DFT results

The (10-1) surface of Cu2Hg2CdBe3Al2Te10 (space group C2) was studied in r²SCAN+rVV10, where its ionization energy equals 5.24 eV.